crystal	space group	theory	heat of formation [eV per atom]	lab value
Th$_2$CN	I4$_1$/amd, tetragonal	r²SCAN	-1.10	-
K$_4$O(SO$_4$)	I-4, tetragonal	r²SCAN	-1.70	-
Th$_2$O$_2$Te	I4/mmm, tetragonal	r²SCAN	-2.89	-
LiZn$_4$Po$_5$	I-4, tetragonal	r2SCAN+rVV10	-0.30	-
LiBa$_4$Cu$_3$O$_6$	Im-3m, cubic	r²SCAN	-1.99	-
cadmium pyroniobate	Fd-3m, cubic	r2SCAN+rVV10	-2.39	-
Ga$_3$AlO$_6$	R3, rhombohedral	r²SCAN	-2.36	-
rhodium(III) bromide	C2/m, monoclinic	r2SCAN+rVV10	-0.56	formation enthalpy = -50 kcal/mol, or -0.542 eV/atom (298 K)
AcCo2As2	I4/mmm	r²SCAN	-0.70	-
CsScMo2O8	P-3m1	r²SCAN	-2.60	-
Mn4Ni5Sb4	R3m	r²SCAN	-0.32	-
Be$_3$As$_2$O$_6$	I-43m, cubic	r²SCAN	-2.11	-
DyNiGe2	Cmcm	r²SCAN	-0.75	-
Lu$_3$AcIr$_4$	P4/mmm, tetragonal	r²SCAN	-0.82	-
Pt2HgIn	I4/mmm	PBE	-0.18	-
Y$_2$Ni$_2$O$_7$	Fd-3m, cubic	r²SCAN	-2.28	-